Simulation summary

Compound; Space group; Functional; Remark; Result; experiment
CaPd6Au6; Immm; DFT (r2SCAN); -; computed bandgap 0.00 eV; -
PdZn2Al6; Immm; DFT (r2SCAN); metallic, and in good metals electrons carry most of the heat; "K/μ 1.87; longitudinal wave velocity 6.10 km s⁻¹; transverse speed of sound 3.41 km s⁻¹; average elastic wave velocity vm 3.80 km s⁻¹; T_Debye 438 K; minimum lattice thermal conductivity 1.1 W/(m K)"; -
MgNiPdSn; F-43m; DFT (r2SCAN); -; "interband contribution to ε2 at 0.5 eV 12; interband contribution to ε2 at 0.75 eV 3.4; interband contribution to ε2 at 1 eV 2.1; interband contribution to ε2 at 1.25 eV 3.6; interband contribution to ε2 at 1.5 eV 5.2; interband contribution to ε2 at 2 eV 7.0"; -
AgPtBr2F4; C2/m; DFT (r2SCAN); -; "CIELAB lightness L* 54; redness (a*) 7; CIELAB b* (+ yellow, − blue) 7; C* (CIELAB color) 10"; -
Ca2Pb3(AsO4)3Cl; P63/m; r2SCAN shifted to the HSE06 gap+SOC; -; "refractive index at 589 nm (E ⊥ c) 2.03; refractive index along the c axis at 589 nm 2.06"; refractive index = 2.03 (hedyphane, single crystal, at 589 nm, in the basal plane, natural Sr-bearing sample), refractive index = 2.01 (hedyphane, single crystal, at 589 nm, along c, natural Sr-bearing sample)
Ba3SrPd8; R3m; DFT (r2SCAN); -; "ε′(633 nm) 4.3; Im(ε) at 633 nm 24"; -
Ca8GaAl2; C2/m; DFT (r2SCAN); -; "second-order elastic constant C11 47.9 GPa; second-order elastic constant C12 13.9 GPa; second-order elastic constant C13 13.6 GPa; second-order elastic constant C22 62.9 GPa; second-order elastic constant C23 18.6 GPa; second-order elastic constant C33 49.9 GPa"; -
Ce3W2N6; I4/mmm; DFT (r2SCAN); -; "nearest-neighbour bond length d(W–N) 1.97 angstrom; nearest-neighbour bond length d(Ce–N) 2.32 angstrom"; -
KAu4In2; I4/mcm; DFT (r2SCAN); -; worst-axis resistivity scaling figure of merit ρ0 × λ 29.0 ×10⁻¹⁶ Ω m²; -
Cs2TlTiBr6; P-1; r2SCAN+U+rVV10; -; volume 36.4 Å^3/atom; -
YNi2Zn9; I41/amd; DFT (r2SCAN); -; "occupation n_4d per Y atom 2.8; yttrium 4d band centre (filled states only, Fermi level at zero) -2.16 eV; occupation n_3d per Ni atom 9.1; nickel 3d band centre (filled states only, Fermi level at zero) -1.67 eV; occupation n_3d per Zn atom 10; zinc 3d band centre (filled states only, Fermi level at zero) -7.49 eV"; -
Ba2CeCdS5; Cmc21; r2SCAN+rVV10; -; "c-axis hole mass mh,c 1.4 mₑ; a-axis hole mass mh,a 1.7 mₑ; hole effective mass along [010] 30 mₑ"; -
BaInCl3; P21/m; r2SCAN+rVV10; -; "effective mass of electrons along the crystallographic b axis 1.3 mₑ; electron effective mass at 3° from [10−1] 1.7 mₑ; electron effective mass at 8° from [101] 4.9 mₑ"; -
C12H9AuCl3N3; P-1; r2SCAN+rVV10; -; volume 11.9 Å^3/atom; -
In6ReO12; R-3; DFT (r2SCAN); -; energy offset ΔE to the next same-spin valence band 2.15 eV; -
OsOF5; Pna21; r2SCAN+rVV10 shifted to the HSE06 gap; -; "refractive index n along [100] at λ = 589 nm 1.96; refractive index along the b axis at 589 nm 1.91; refractive index along the c axis at 589 nm 2.01"; -